{"compound": "Ni(dmap)2 adsorbed on Ni-terminated δ-Ni2Si(100) (axes b < a < c)", "system": "dmap: 1-dimethylamino-2-propoxide", "method": "rev-vdW-DF2", "ΔE_ZPE,ads [eV]": 0, "net Bader charge of the adsorbate [e]": -0.03, "Δφ on adsorption at 1.57 nm² per adsorbate [eV]": -1.65, "highest unscaled harmonic adsorbate frequency ω_max [cm^-1]": 3055}
{"compound": "α-Al2O3", "space_group": "#167", "system": "Fe at an interstitial site (Fe_i), charge 0, spin 1, about S6 symmetry, nucleus: Al with 6 O at 1.85 to 1.98 Å, 2.79 Å from the atom with the most spin, mean of 6 alike", "method": "r2SCAN on HSE06 geometries", "remark": "the isotropic part lacks core polarization", "²⁷Al isotropic hyperfine coupling constant [MHz]": -1.18, "axial part b of the aluminum-27 hyperfine interaction (A∥ = A_iso + 2b) [MHz]": 0.86}
{"compound": "a-InGaZnO (In:Ga:Zn = 2:3:1)", "system": "O atom (bonded to 1 In and 2 Ga; 1.64 Å from the defect) at interstitial H (charge -1; as a hydroxyl; nearest metals Ga at 2.5 Å, In at 2.5 Å, Ga at 2.6 Å, Ga at 3.0 Å and Ga at 3.0 Å)", "method": "HSE06 on r2SCAN geometries", "remark": "such values missed their lab check; a learned potential made the glass; it may ionize in a larger cell; metals trap two of the electrons, and in HSE06 such forms are almost never as stable as charge +1", "electric quadrupole coupling constant C_Q of the O-17 nucleus [MHz]": 3.87}
{"compound": "monoclinic ZrO2", "system": "Co incorporated on the Zr sublattice (Co_Zr), Δμi = 0 for all elements, relative to the elemental phases", "method": "rev-vdW-DF2 with HSE06 band edges", "remark": "not checked against measurements", "E_form (EF at midgap) [eV]": 8.96, "most stable charge state with the Fermi level at midgap [e]": -2}
{"compound": "bare monoclinic HfO2(001)", "system": "ordered monolayer of the carboxylic acid C9H18O2 (R-COOH → RCOO* + H*, R = octyl, H* on a surface anion)", "method": "optB88-vdW on rev-vdW-DF2 geometries", "remark": "not checked against measurements; a small difference, which magnifies errors; at one density or more, includes a rearrangement of the surface", "incremental reaction energy per added molecule (2.53 → 3.79 nm⁻², negative if exothermic) [eV]": -2.9}
{"compound": "reaction (Cp)* → cyclo[CCHCHCHCH]* + H* on Si-terminated C49-TiSi2(021) (axes a < c < b)", "method": "RPBE//rev-vdW-DF2", "energy barrier for the surface reaction from the adsorbed initial state [eV]": 0.80}
{"compound": "glassy Zr2Al2O7", "system": "reaction Zr-O + HF → Zr-F + H-O of one molecule with one Zr-O bond, single 2.12 Å bond chosen for low ETS, 6 O around the attacked Zr, 2 Al and 1 Zr around the leaving O, whose other bonds make 108° and 130° with this one", "method": "r2SCAN+rVV10", "remark": "this method missed its lab check on reaction energies; a learned potential made the glass; other bonds change too; the search is unsure in glasses with a metal; the molecule falls apart with no barrier; the attacked bond doesn't fully break", "energy of reaction from the separated gas molecule and glass, negative when energetically favored [eV]": -1.05}
{"compound": "amorphous In-Ga oxide (In:Ga = 1:1)", "system": "O atom (neighbours Ga at 1.83 Å (which has 4 O), In at 2.05 Å (5 O), In at 2.19 Å (6 O); 2.9 Å from the defect) at an O vacancy (charge 0; the missing O was bonded to 3 In; nearest metals In at 1.7 Å, In at 1.9 Å, In at 2.6 Å, Ga at 3.4 Å and Ga at 3.5 Å), 1 eV broadening, energy scale calibrated to ZnO's measured peak", "method": "r2SCAN with a full core hole", "remark": "not checked against measurements; a learned potential made the glass", "X-ray absorption cross-section σ at O K-edge peak 1 of 3 [Mb]": 1.05, "X-ray absorption cross-section σ at the 2nd of 3 O K-edge peaks [Mb]": 0.74, "oxygen K-edge X-ray absorption cross section at peak 3 of 3 [Mb]": 0.44}
{"compound": "*N2H4 → *NH2NH + *H on NH*-precovered Ir(111), 3.9 NH* nm⁻²", "system": "surface cell area 1.03 nm²", "method": "rev-vdW-DF2", "remark": "not checked against measurements; the layer has a lower arrangement that the search missed; the search may have missed a lower arrangement of the layer", "surface reaction energy ΔE, each adsorbate in its own cell [eV]": 0.08}
{"compound": "EtSH adsorbed on TiN(111), with a full layer of NH in the places of the next N", "system": "molecular adsorbate, areal density 1.08 nm⁻²", "method": "r2SCAN+rVV10", "remark": "an idealized termination", "net Bader charge of the adsorbate [e]": -0.01, "Δφ upon adsorption [eV]": 0.32}
{"compound": "TaAs", "space_group": "#109", "system": "suspended (100)-oriented film, 0.69 nm in thickness,, 4 ML thick", "method": "PBEsol on rescaled r2SCAN geometries", "remark": "not checked against measurements", "energy per atom relative to the bulk crystal at 0 K [eV/atom]": 0.775, "excess energy per unit nominal surface area at 0 K [J m⁻²]": 2.49}
{"compound": "a Si dangling bond (backed by three C) with added F near the interface of SiO2 on 4H-SiC(11-20)", "system": "0.8 Å into the 4H-SiC from interface 1", "method": "TASK", "remark": "one site in one model; one charge is only metastable; a lower structure may be missing; the same calculation in HSE06 missed its lab check", "defect level (+2/+1) above EV of 4H-SiC [eV]": -0.22}
{"compound": "rutile-type TiO2–SiO2 superlattice with (100) interfaces", "system": "2 and 1 cation planes in turn, stress-free, space group Pnnm, the ideal rutile cell's axes, single domain at 0 K and fixed strain", "method": "DFT (PBEsol)", "remark": "the same calculation in r2SCAN+rVV10 missed its lab check; undoped rutile TiO2 comes out much too soft", "mean static relative permittivity": 57.7, "ε⊥(ω = 0) normal to the layers": 32.2, "εa(0)": 32.2, "static dielectric constant along b": 28.2, "zero-frequency relative permittivity for E ∥ c": 113}
{"compound": "the reaction Ru(tmm)(CO)3(g) + 11/2 O2(g) → Ru(s) + 7 CO2(g) + 3 H2(g)", "system": "tmm: trimethylenemethane", "method": "CCSD(T) with measured sublimation enthalpies", "ΔrH(298 K) [eV]": -24.48}
{"compound": "ordered Hf0.5Zr0.5O2", "space_group": "#7", "system": "defect pair of F incorporated on the O sublattice and an O monovacancy (F_O–V_O), polar orthorhombic phase, Hf and Zr in alternate (001) planes, charge 0, spin 1/2, on the O site with 2 Hf and 1 Zr at a mean 2.11 Å and the O site with 2 Hf and 2 Zr at a mean 2.19 Å, about C1 symmetry", "method": "r2SCAN on HSE06 geometries", "sum of F atomic spin populations [electrons]": 0.01, "sum of Hf atomic spin populations [electrons]": 0.33, "sum of O atomic spin populations [electrons]": 0.28, "sum of Zr atomic spin populations [electrons]": 0.39}
{"compound": "gas-phase dissociation nPrCHO → CH3CH2CHCHO + H", "system": "parent molecule: butanal", "method": "ωB97M-V//ωB97X-D3(BJ)", "remark": "not checked against measurements", "0 K bond dissociation energy [eV]": 3.79}
{"compound": "clean (110) surface of RuAl", "system": "C atom (bonded to 3 H and C) of intact adsorbed acetic acid, coverage 1.00 × 10¹⁴ cm⁻²", "method": "PBEsol ΔSCF on r2SCAN+rVV10 geometries", "remark": "its lab check passed, but had no case like this", "binding energy of the C 1s photoemission line (zero at the Fermi level, calibrated using one measured line) [eV]": 285.07}
{"compound": "gaseous SiH3Cl", "system": "name: chlorosilane", "method": "ωB97M-V//ωB97X-D3(BJ)", "Cl 3p character of the vertically ionized orbital [%]": 68, "H 1s character of the vertically ionized orbital [%]": 26, "Si 3p character of the vertically ionized orbital [%]": 5, "r_rms of the orbital vacated on vertical ionisation [Å]": 1.7}
{"compound": "gas-phase dissociative ionization e⁻ + ZnEt2(OH2) → ZnEt2 + H2O⁺ + 2 e⁻", "method": "B2GP-PLYP-D3(BJ)//ωB97X-D3(BJ)", "remark": "not checked against measurements", "thermochemical reaction threshold ΔE(0 K) [eV]": 12.67}
{"compound": "P4mm BaTiO3(001) ferroelectric capacitor with RuO2-terminated SrRuO3(001) top and bottom electrodes in short circuit", "system": "tFE = 13 cation layers, BaO-terminated, cubic perovskite SrRuO3 strained to the FE lattice, sharp interfaces, single domain", "method": "PBEsol with a finer k-mesh on r2SCAN+rVV10 geometries", "remark": "the same calculation in r2SCAN+rVV10 missed its lab check; sensitive to spin; a band edge may be pinned at the Fermi level; includes any change in the interface's bonding", "ΔφBn on switching P from pointing toward the electrode to pointing away from it [eV]": 0.49}
{"compound": "MeSO3H adsorbed on Mo(110), with half a layer of O in threefold hollows (2×1)", "system": "coverage 0.89 per nm², reacted: split into CH3SO3 (on Mo) and H (on O), 1 O-H bond opened", "method": "r2SCAN+rVV10", "remark": "not checked against measurements; other products may be lower", "reactive adsorption energy from the gas (negative if exothermic) [eV]": -2.02}
{"compound": "CHC/Cu(111)", "system": "surface cell area 0.9 nm²", "method": "optB88-vdW//rev-vdW-DF2", "remark": "at best metastable in rev-vdW-DF2", "E_f per adsorbate at 10.0 nm⁻² (average, referenced to CH4(g) and H2(g)) [eV]": 4.29}
{"compound": "Si-I", "system": "defect pair of Fe at an interstitial site and H at an interstitial site (Fe_i–H_i), total magnetic moment 3 μB for q = +2 and 2 μB for q = +1, metastable configuration at q = +2", "method": "HSE06 hybrid DFT", "remark": "such barriers missed their lab check, and real ones can be far lower", "Marcus barrier for conduction-band electron capture by the +2 charge state [eV]": 0.80, "classical hole-capture energy barrier from the crossing of the configuration-coordinate curves, initial charge +1 [eV]": 0.01, "Marcus barrier for hole capture in charge state +1 [eV]": 0.02}
{"compound": "cubic In2O3", "system": "N at an interstitial site (N_i), charge +1, spin 1, about C1 symmetry, nucleus: N with 1 O at 1.25 Å and 3 In at 2.25 to 2.42 Å, part of the defect and with the most spin", "method": "r2SCAN on HSE06 geometries", "e²Qq/h (¹⁴N) [MHz]": 2.05, "N↑ − N↓ in the atom's Voronoi cell [electrons]": 1.101}